Simulation summary

Q: What does PBEsol (partly with r²SCAN force constants) + T-matrix and Boltzmann transport give for In replacing Al in aluminum antimonide (AlSb) (charge-neutral) (remark: the same calculation in r2SCAN missed its lab check)?
A: The threshold defect concentration (lowering the lattice thermal conductivity at 300 K by 10%) is 8e+18 cm⁻³ and the threshold defect concentration (lowering the lattice thermal conductivity at 300 K by 50%) is 1.7e+20 cm⁻³.

Q: What does HSE06 ΔSCF give for an O atom (bonded to 2 Zn at 1.85 to 1.87 Å and 1 In at 2.01 Å; 3.8 Å from the defect's centre; at the interface) at an O vacancy with added F (charge +1; 0.8 Å into the amorphous InGaZnO4 from the interface) in a stack of amorphous HfO2/amorphous InGaZnO4 heterostructure (remark: atoms' shifts narrowly missed their lab check; one small model of the interface; includes a wider rearrangement of the stack; atoms move off their sites)?
A: The core-level O 1s binding-energy shift (relative to the same atom without the defect) is 0.53 eV.

Task: estimate the optB88-vdW//rev-vdW-DF2 result for the transfer of one hydrogen atom from adsorbed Mo(NH3)(CO)3 to the Mo/N-terminated β-Mo2N(001) surface to leave adsorbed Mo(NH2)(CO)3 (remark: the same calculation in rev-vdW-DF2 missed its lab check).
Answer: activation barrier from the adsorbed reactant 1.37 eV

Q: What does r²SCAN+rVV10 give for Gd-doped zinc-blende AlN (8.33% of cations replaced) (fully relaxed, single Al44Gd4N48 SQS)?
A: The effective coordination number of Al is 4.0, the mean bond length of Al is 1.901 Å, the effective coordination number of Gd is 4.0, the mean bond length of Gd is 2.215 Å, the effective coordination number of N is 3.8 and the mean bond length of N is 1.908 Å.

Task: estimate the transition-state theory on PBE0-D3(BJ) result for the gas-phase reaction SnH3(OEt) → SnH4 + MeCHO (remark: not checked against measurements).
Answer: log10 of the high-pressure rate constant in s⁻¹ (200 °C) -9.6, log10 of the high-pressure rate constant in s⁻¹ (300 °C) -5.5 and log10 of the high-pressure rate constant in s⁻¹ (400 °C) -2.7

Task: estimate the HSE06 + Boltzmann transport with a constant mean free path result for Ir3Sn7 in Im-3m (r2SCAN-relaxed structure) (remark: not checked against measurements; its Fermi surface is small, so slight doping could change this greatly).
Answer: transverse orbital magnetoresistance Δρ/ρ (averaged over three axes, with field times mean free path at 100 T nm) 5.6 %, transverse orbital magnetoresistance Δρ/ρ (averaged over three axes, with field times mean free path at 1000 T nm) 320 %, longitudinal orbital magnetoresistance Δρ/ρ (averaged over three axes, with field times mean free path at 100 T nm) 0.72 % and longitudinal orbital magnetoresistance Δρ/ρ (averaged over three axes, with field times mean free path at 1000 T nm) 3.6 %

Q: What does rev-vdW-DF2 give for the reaction AlH2(iPr-amd)* → AlH(iPr-amd)* + H* on Al/Ni-terminated NiAl(110) (iPr-amd: N,N'-diisopropylacetamidinate)?
A: The Al-H distance in the transition state (breaking bond) is 2.34 Å, the magnitude of the transition state's imaginary frequency (rigid slab) is 259 cm-1, the net Bader charge on the adsorbate in the transition state is 0.39 e and the zero-point correction to the forward barrier is -0.05 eV.

Q: What does HSE06 on r²SCAN geometries give for a Ga atom (bonded to 4 O at 1.82 to 1.88 Å) in InGaZnO4 in the amorphous phase (melt-quench model no. 6, without defects) (remark: such values missed their lab check; a learned potential made the glass; the sign means little, as η is near 1)?
A: The quadrupole coupling C_Q of ⁷¹Ga is -14.2 MHz.

Q: What does DFT-r2SCAN give for germanium-doped Hf0.5Zr0.5O2 in the polar Pca2_1 phase, Ge on 6.25% of cation sites (zero stress, single Hf15Zr15Ge2O64 SQS, homogeneous polarization switching via Pbcm, O ions crossing the cation planes) (remark: the same calculation in r2SCAN+rVV10 missed its lab check; real films switch at far lower fields)?
A: The intrinsic coercive field from the path's steepest slope (forward) is 19.0 MV/cm and the intrinsic coercive field from the path's steepest slope (backward) is 19.1 MV/cm.

Q: What does r²SCAN+rVV10 give for a surface O atom (bonded to 2 Si; accepting an H bond from O; 0.9 Å below the adsorbate-free surface's top heavy atom) beside reacted XeF2 (split into Xe (with no bond to the surface) and 2 × F (on Si)) on Si(100)-2×1 surface saturated with H–Si–Si–OH dimers, all oriented the same way within a row (at a coverage of 0.85/nm²) (remark: other products may be lower)?
A: The shortest bond length O-Si is 1.64 Å, the longest bond length O-Si is 1.67 Å and the hydrogen-bond length from H to its acceptor (accepted from O) is 2.21 Å.

Q: What does transition-state theory on r²SCAN+rVV10 give for the reaction Si-N + HF → Si-F + H-N of one molecule with one Si-N bond in amorphous SiBCN with 8% H (modelled as Si28B24N54C8H10) (at one 1.74 Å bond picked as typical, with the attacked Si bonded to 4 N, and the leaving N to 1 B and 2 Si at angles of 116° and 121° to the bond) (remark: not checked against measurements; the glass is a bond-switching model; other bonds change too; this glass's gap and easiest reactions may be those of defects; the attacked bond doesn't fully break; no tunnelling or back reaction)?
A: The log10 of the rate constant in s⁻¹ (once the molecule is beside the bond, 400 °C) is 8.0, the log10 of the rate per bond in s⁻¹ (in equilibrium with the gas at 1 bar, 400 °C) is -0.4, the log10 of the rate constant in s⁻¹ (once the molecule is beside the bond, 900 °C) is 10.1 and the log10 of the rate per bond in s⁻¹ (in equilibrium with the gas at 1 bar, 900 °C) is 2.1.

Q: What does LAK on r²SCAN geometries give for a Zn atom (bonded to 4 O; 3.77 Å from the defect) at an O vacancy (charge +2; the missing O was bonded to 1 Ga and 2 Zn; nearest metals Zn at 1.9 Å, Zn at 2.1 Å, Ga at 2.6 Å, Ga at 3.1 Å and Zn at 3.2 Å) in amorphous indium gallium zinc oxide with an atomic ratio of In:Ga:Zn = 1:1:2 (remark: such values missed their lab check; a learned potential made the glass)?
A: The quadrupole coupling C_Q of ⁶⁷Zn is 28.0 MHz.